Computed values

## otherwise H-passivated Si(110) surface, reaction GeH3* → GeH* + H2(g) (elimination from an adsorbed fragment; the group's H leaves with one of its own H atoms) at two bonded surface atoms (Ge-GeH3 and Ge-H), surface cell area 1.25 nm²
transition-state theory on HSE06-D3(BJ)//r²SCAN+rVV10 results
remark: not checked against measurements; a higher saddle may lie on the way; the surface rearranged as it relaxed
log10 k (k in s⁻¹) at 400 °C: 0.5
log10 k (k in s⁻¹) at 600 °C: 3.5
log10 k (k in s⁻¹) at 800 °C: 5.3
log10 k (k in s⁻¹) at 1000 °C: 6.6

## hydroxylated hexagonal La2O3(0001), with 10.0 OH per nm², C atom (in C2H5Zn; bonded to 3 H and C) of the adsorbed product of the step O-H* + ZnEt2 → O-ZnEt* + C2H6, coverage 0.83 per nm²
r²SCAN on r²SCAN+rVV10 geometries results
remark: one of several forms of this termination; the surface is metastable, as it has a lower form; the product may have lower forms
Bader charge on C in the ground state: 0.04 e